First-principles data

When a slab model of the antipolar orthorhombic Pbca Hf0.5Zr0.5O2 (010) surface (free-standing, 2 cation layers) (indexed with a = 10.0 Å, b = 5.2 Å, c = 5.1 Å, alternating Hf/Zr layers, no adsorbates) is calculated with one-shot HSE06 on r²SCAN+rVV10 orbitals and geometries (remark: not checked against measurements), the energy of the crystal that it was cut from relative to the bulk monoclinic (P21/c) phase is 54.8 meV per cation.
We ran PBEsol on r²SCAN+rVV10 geometries on a Pca2_1 HfO2 (111) slab in vacuum (5 cation layers) (top and bottom surfaces each with 4 adsorbed H2O per 45 Å² cell, polar direction c) (remark: not checked against measurements) and found that its energy of the crystal that it was cut from relative to the bulk monoclinic (P21/c) phase is 60.0 meV per cation.
We ran PBEsol on r²SCAN+rVV10 geometries on a free-standing (101) slab of nonpolar orthorhombic (Pbcn) ZrO2 with 12 cation layers (clean slab, indexed to a 5.0 × 5.6 × 5.2 Å bulk cell) (remark: not checked against measurements) and found that its energy of the crystal that it was cut from relative to the bulk monoclinic (P21/c) phase is 159.5 meV per cation.